Calculated properties

1. HfVAl6 (P4/mmm): r2SCAN-L volume 15.6 Å3/atom
2. AgCd2InS4 (I-42m), (001)-plane biaxial strain: -3%: r²SCAN (remark: without LO-TO splitting) highest-frequency Γ mode without LO–TO splitting 321 cm-1